Simulation summary

| compound | symmetry | functional | result |
|---|---|---|---|
| AgMgGaSe3 | Cm | r2SCAN+rVV10 | lowest optical phonon frequency at Γ 32 cm^-1; highest zone-centre phonon wavenumber with the longitudinal-optical (LO) correction 333 cm^-1 |
| Na2CoGeO4 | Pc | r2SCAN+U | lowest optical phonon frequency at Γ 101 cm^-1 |
| calcite-type vanadium borate | - | r2SCAN+U | lowest optical phonon frequency at Γ 249 cm^-1 |
| NaSrVF6 | P2_12_12_1 | r2SCAN+U | lowest optical phonon frequency at Γ 38 cm^-1 |
| InSbTe3 | R3m | r2SCAN+rVV10 | lowest optical phonon frequency at Γ 38 cm^-1; highest zone-centre phonon wavenumber with the longitudinal-optical (LO) correction 170 cm^-1; maximum eigenvalue of the total (electronic + ionic) static dielectric tensor 95.0 |
| KCaV2F9 | C222_1 | r2SCAN+U | lowest optical phonon frequency at Γ 30 cm^-1 |
| Gd4Al4O11 | Pm | r2SCAN+rVV10 | lowest optical phonon frequency at Γ 88 cm^-1 |
| Ba2HgI6 | P2_1/c | r2SCAN+rVV10 | lowest optical phonon frequency at Γ 22 cm^-1; highest zone-centre phonon wavenumber with the longitudinal-optical (LO) correction 160 cm^-1 |